| crystal | symmetry | case | functional | remark | result |
|---|---|---|---|---|---|
| conversion of Ta(NH₂)I₃* + H* to Ta(NH₂)I₂* + HI* on the N termination of ε-TaN(101̄1) | - | - | rev-vdW-DF2 | this method missed its lab check; the path's real top is probably higher; only an estimate, as no saddle converged | activation energy E_a (reference: reactants adsorbed separately) 2.13 eV |
| anatase titanium(IV) oxide | I4₁/amd | vacant Ti site (Va_Ti), μ_tot(q = 0) = 2 μB, μ_tot(q = -1) = 1 μB, q = -1 in a metastable atomic configuration | DFT-HSE06 | one charge is never the lowest (negative U); the host also self-traps holes; from an extrapolated curve; such barriers missed their lab check, and real ones can be far lower | classical hole-capture energy barrier from the crossing of the configuration-coordinate curves, initial charge -1 0.08 eV; Marcus barrier for valence-band hole capture by the -1 charge state 0.03 eV |
| gaseous MgCpPh | - | name: (cyclopentadienyl)(phenyl)magnesium | binary-encounter-Bethe (BEB) theory on G0W0 levels//ωB97X-D3(BJ) | this method missed its lab check | maximum total EI cross section 29.5 Å² |
| parallel bilayer of WGe₂N₄ sliding from AbBcBbA BcCaCcB to AbBcBbA CaAbAaC stacking | - | stacking written from the bottom layer up, anion sites capitalized | optB86b-vdW | not checked against measurements | shear domain-wall energy per unit length in the FK model 1.603 eV/nm; formation energy of a tensile domain wall within the FK model 2.723 eV/nm; tensile domain wall width (Frenkel-Kontorova model) 10.63 nm |